orthorhombic Cs$_7$BiTe (Amm2) | rev-vdW-DF2 | formation energy ΔE$_{cp}$ relative to the most competing phases: 48 meV atom⁻¹ | density of states at the Fermi energy: 0.40 per eV per atom
tetragonal BaRu$_2$Ge$_2$ (I4/mmm) | r2SCAN meta-GGA | formation energy ΔE$_{cp}$ relative to the most competing phases: 26 meV atom⁻¹
Cu2ZrGeS4 (#6) | r2SCAN meta-GGA | formation energy ΔE$_{cp}$ relative to the most competing phases: 52 meV atom⁻¹
tetragonal BaIr$_2$Ga$_2$ (I4/mmm) | DFT (PBE) | formation energy ΔE$_{cp}$ relative to the most competing phases: -38 meV atom⁻¹
monoclinic LaThB$_2$C$_2$ (P2/m) | r2SCAN meta-GGA | formation energy ΔE$_{cp}$ relative to the most competing phases: 34 meV atom⁻¹ | density of states at the Fermi energy: 0.39 per eV per atom
rhombohedral Ca$_3$Pb$_2$Bi$_2$O$_{12}$ (R$\bar{3}$) | r2SCAN+rVV10 | formation energy ΔE$_{cp}$ relative to the most competing phases: 18 meV atom⁻¹
tetragonal K$_3$W$_2$Co$_4$As$_6$ (I4/mmm) | r2SCAN meta-GGA | formation energy ΔE$_{cp}$ relative to the most competing phases: 20 meV atom⁻¹ | density of states at the Fermi energy: 0.25 per eV per atom
LaCoGe3 (I4mm) | r2SCAN meta-GGA | formation energy ΔE$_{cp}$ relative to the most competing phases: -45 meV atom⁻¹ | density of states at the Fermi energy: 0.35 per eV per atom